Computed values

ordered Al3Te3.5Se0.5 (Pm, No. 6), at a pressure of 2 GPa by BEEF-vdW → theoretical band gap 0.00 eV
ordered PbGe0.75Sn0.25 (Cmm2, No. 35), +3% biaxial strain parallel to (100) by r2SCAN meta-GGA (remark: doubtful) → ΔE vs. the undeformed cell 8.881 meV/atom
ZnGaSnAs3 (Imm2, No. 44) by HISS → theoretical band gap 0.94 eV
Pb6S2SeTe3 (C2/m, No. 12), +0.75% biaxial strain parallel to (001) by r2SCAN meta-GGA → mean atomic volume 31.3 Å³ per atom
TiMnRhGe (F-43m, No. 216) by BEEF-vdW → Poisson's ratio (Voigt–Reuss–Hill average) 0.283, polycrystalline longitudinal sound velocity 6.235 km/s, isotropic aggregate V_S 3.428 km/s, θ_D from the mean sound velocity 478.1 K
Al3B3Sb4As2 (P3m1, No. 156), biaxially strained by -2.4% in the (0001) plane, cell otherwise fixed by PET-OMAD-S (machine-learned potential) → ΔE vs. the undeformed cell 12.58 meV/atom, mean biaxial stress (tension positive) -4.030 GPa
PbHg4SeTe4 (Imm2), on the lattice of CdHg4SeTe4 by r²SCAN+rVV10 → theoretical band gap 0.82 eV
La3NbO7 (Pnma) by HSE06 hybrid DFT → theoretical E_g (direct) 4.414 eV